First-principles data

Compound; Symmetry; Case; Functional; Remark; Magnetic moment per atom [μB/atom]
AsGd2N; P4/mmm; -; HSE06 hybrid DFT; -; 3.50
ErKS2; R-3m; -; MS-PBEl; not the ground state; 0.75
Mg5Ti3; Pmmm; constrained to the Ti3In5 lattice; SCAN; -; 0.52
anti-ThCr2Si2-type BiGd2O2; -; -; BEEF-vdW; -; 2.79
Co2CuGe4MnSc2; C222; -; DFT (PBEsol); -; 0.24
EuLaPo2; P4/mmm; +1.5% [001]/[100] shear strain; r2SCAN meta-GGA; -; 1.76
rutile MoO2; P42/mnm; +3.6% shear strain between [110] and [001]; r2SCAN meta-GGA; -; 0.67
GaMnO8P2; C2; -; DFT (PBEsol); -; 0.33